MgCdZnSe3 in P3m1 by MACE-MPA-0+D3(BJ) (machine-learned potential) (remark: without LO-TO splitting) -> top optical phonon 309 cm⁻¹
WRe2S6, sheet by HSE06@PBE -> ionization potential 5.07 eV
ScOH in Fddd, at 9 GPa by PBE -> volume 10.6 Å³ per atom
orthorhombic platinum silicide, uniaxial strain ε = +3% along [001] by PBEsol -> density of states within about 0.2 eV of the Fermi level 0.258 states/eV per atom, energy relative to the unstrained cell 8.010 meV/atom, uniaxial stress, positive in tension 5.479 GPa